Computed values

Within GGA-PBEsol, GaInAl2Cu4O8 (C2/m, monoclinic) (remark: doubtful) is found to have a static dielectric constant of 10.0.

CuBiSF2 (Cmcm) was studied in GGA-PBEsol, where its static dielectric constant equals 35.0.

Bi3Cs3S3TeSe2 (Cm, monoclinic) was studied in GGA-PBEsol (remark: doubtful), where its static dielectric constant equals 33.9.

Zn3Sb2O6 (P2_1/c, monoclinic) was studied in GGA-PBEsol, where its static dielectric constant equals 10.3.

Within GGA-PBEsol, CsKPdH6 (F-43m) is found to have a static dielectric constant of 6.8.

Within GGA-PBEsol, Cd2ZnMg3Se3Te3 (Cm, monoclinic) (remark: doubtful) is found to have a static dielectric constant of 9.4.

RbK2ReO4 (I-4) was studied in GGA-PBEsol, where its static dielectric constant equals 8.2.

Within GGA-PBEsol, MgCa2PAs (Cmc2_1, orthorhombic) is found to have a static dielectric constant of 16.1.

PtCs2Cl2Br2 (Pmm2, orthorhombic) was studied in r2SCAN+D3(BJ), where its static dielectric constant equals 4.6.

RbNaPtC6N6 (P312) was studied in GGA-PBEsol, where its static dielectric constant equals 3.7.

Within GGA-PBEsol, Cu2Sr3BaAs2O2 (Pm, monoclinic) (remark: doubtful) is found to have a static dielectric constant of 21.5.

Within GGA-PBEsol, Rb3CsBr4F4 (Amm2, orthorhombic) is found to have a static dielectric constant of 9.3.